First-principles data

compound  space group  system  functional  remark  E<sub>surf</sub> [J m-2]
EuY<sub>2</sub>O<sub>4</sub>  Fd-3m, cubic  (100) surface plane  DFT (r2SCAN)  may be polar  1.12
V5Ru2Os  I4/mmm  (105) surface  r2SCAN+rVV10  -  3.61
InTe5  Cm  (20-3) surface  r2SCAN+rVV10  perhaps lowered by a distortion  0.34
ZrGeTe<sub>3</sub>  Pnma, orthorhombic  (001) surface plane  DFT (r2SCAN)  -  0.04
ScPt2In2  P-3m1  (0001) surface  r2SCAN+rVV10  -  1.25
Mg2(BO3)F  Pnma  (210) surface  DFT (r2SCAN)  -  0.83
Mg(BrO<sub>3</sub>)<sub>2</sub>·H<sub>2</sub>O  P2<sub>1</sub>/c, monoclinic  (010) surface plane  DFT (r2SCAN)  perhaps lowered by a distortion  0.22
Ba<sub>2</sub>SrSb<sub>2</sub>  P2<sub>1</sub>/c, monoclinic  (111) surface plane  r2SCAN+rVV10  may be polar  0.63